First-principles data

amorphous Ga₂O₃, Ga atom (bonded to 4 O; to 5 O without the defect; 3.84 Å from the defect) at an O vacancy (charge +2; the missing O was bonded to 3 Ga; nearest metals Ga at 2.2 Å, Ga at 2.3 Å, Ga at 2.7 Å, Ga at 3.3 Å and Ga at 3.8 Å) | HSE06 on r²SCAN geometries (remark: such values missed their lab check; a learned potential made the glass; the sign means little, as η is near 1) | quadrupole coupling C_Q of ⁷¹Ga: -15.0 MHz
amorphous Ga-Zn mixed oxide with a molar Ga-to-Zn ratio of 5:1, Ga atom (bonded to 4 O; 3.28 Å from the defect) at an O vacancy (charge 0; the missing O was bonded to 3 Ga; nearest metals Ga at 1.6 Å, Ga at 1.6 Å, Ga at 2.3 Å, Ga at 3.3 Å and Ga at 3.7 Å) | HSE06 on r²SCAN geometries (remark: such values missed their lab check; a learned potential made the glass) | quadrupole coupling C_Q of ⁷¹Ga: 22.8 MHz